compound & symmetry & case & theory & remark & energy of formation [eV] \\
\hline
ordered Mg0.25Cd0.25Zn0.5O & No. 121 & neutral vacancy on the cadmium sublattice (VCd), 32-atom supercell, referenced to the pure elements & LAK & doubtful: it includes the strain energy of another functional's geometry & 5.02 \\
Au2MgCaBa & No. 119 & neutral vacancy on the barium sublattice (VBa), 25-atom supercell, referenced to the pure elements & r2SCAN meta-GGA & - & 2.43 \\